| crystal | case | method | remark | Bader partial charge on the reacting H atom in the transition-state structure [e] | Bader partial charge on the reacting Hf atom in the transition-state structure [e] |
|---|---|---|---|---|---|
| amorphous HfO2 with 6.7 OH per nm² | reaction [C6H5N]H* + HfCp(NMe2)3 → [C6H5N]Hf(C5H5)(NMe2)2* + HNMe2 (HfCp(NMe2)3 = (cyclopentadienyl)tris(dimethylamido)hafnium) at a full inhibitor layer of aniline (bound by aniline + OH* → C6H6N* + H2O; 4.2 per nm²), less one molecule per cell,, 1.19 nm² cell | r²SCAN+rVV10 | an unconfirmed saddle; one patch of a glass that a learned potential made | 0.43 | 2.35 |